ZnSiN2 [P-6m2]
functional: r2SCAN
near-Fermi-level density of states (DOS, window half-width ≈ 0.2 eV): 0.256 states/eV per atom
average Fermi velocity: 5.130 10⁵ m/s

trigonal Hf2V [P-3m1, trigonal], -1% (0001) biaxial strain
functional: PBE
near-Fermi-level density of states (DOS, window half-width ≈ 0.2 eV): 1.035 states/eV per atom
total energy per atom referenced to zero strain: 2.521 meV per atom
average of the two in-plane principal stresses (tension taken as positive): -1.996 GPa

orthorhombic ordered Ta0.4Nb0.6C [Immm, orthorhombic], +0.75% [100] uniaxial strain
functional: PBEsol
near-Fermi-level density of states (DOS, window half-width ≈ 0.2 eV): 0.340 states/eV per atom
total energy per atom referenced to zero strain: 0.972 meV per atom
uniaxial stress (tension positive): 3.917 GPa

tetragonal VTiCN [P4/mmm, tetragonal]
functional: r2SCAN
near-Fermi-level density of states (DOS, window half-width ≈ 0.2 eV): 0.498 states/eV per atom
average Fermi velocity: 5.178 10⁵ m/s

D022 TiAl3
functional: r2SCAN
near-Fermi-level density of states (DOS, window half-width ≈ 0.2 eV): 0.402 states/eV per atom
average Fermi velocity: 5.019 10⁵ m/s

hexagonal Ti3Co3Ge2Si [P-6, hexagonal]
functional: PBEsol
near-Fermi-level density of states (DOS, window half-width ≈ 0.2 eV): 0.817 states/eV per atom
spin polarization near E_F: 1.83 %
maximum site-projected spin moment: 0.053 μ_B

tetragonal TaCu [P4/mmm, tetragonal]
functional: r2SCAN
near-Fermi-level density of states (DOS, window half-width ≈ 0.2 eV): 0.818 states/eV per atom

cubic Al [Im-3m, cubic]
functional: PBEsol
near-Fermi-level density of states (DOS, window half-width ≈ 0.2 eV): 0.428 states/eV per atom
average Fermi velocity: 16.08 10⁵ m/s